scheelite-type BaWO₄, holes by r2SCAN + SOC (remark: The holes are so heavy that they may hop rather than move in bands, which the calculation assumes) => thermopower at 300 K for a doping level of 1e+18 cm⁻³ 744 uV/K, thermopower at 300 K for a doping level of 1e+19 cm⁻³ 546 uV/K, thermopower at 300 K for a doping level of 1e+20 cm⁻³ 353 uV/K, thermopower at 300 K for a doping level of 1e+21 cm⁻³ 180 uV/K
PbZrO4 (I41md), holes by r2SCAN + SOC => thermopower at 300 K for a doping level of 1e+18 cm⁻³ 577 uV/K, thermopower at 300 K for a doping level of 1e+19 cm⁻³ 380 uV/K, thermopower at 300 K for a doping level of 1e+20 cm⁻³ 191 uV/K, thermopower at 300 K for a doping level of 1e+21 cm⁻³ 59 uV/K
monoclinic Tl₃BSe₃ (P2₁/m, No. 11), holes by r2SCAN + SOC (remark: The undoped crystal's own electrons and holes change the coefficient by 10 μV/K or more up to 10¹⁸ per cm³ at 900 K, and the second set's often at heavier doping and lower temperature too. Those values hang on the gap, and on giving electrons and holes the same relaxation time. r2SCAN usually makes a gap too narrow. HSE06 gives these bands a gap of 1.10 eV) => thermopower at 300 K for a doping level of 1e+18 cm⁻³ 481 uV/K, thermopower at 300 K for a doping level of 1e+19 cm⁻³ 285 uV/K, thermopower at 300 K for a doping level of 1e+20 cm⁻³ 109 uV/K, thermopower at 300 K for a doping level of 1e+21 cm⁻³ 36 uV/K
kotoite-type Cd₃(BO₃)₂, holes by r2SCAN + SOC => thermopower at 300 K for a doping level of 1e+18 cm⁻³ 566 uV/K, thermopower at 300 K for a doping level of 1e+19 cm⁻³ 369 uV/K, thermopower at 300 K for a doping level of 1e+20 cm⁻³ 183 uV/K, thermopower at 300 K for a doping level of 1e+21 cm⁻³ 58 uV/K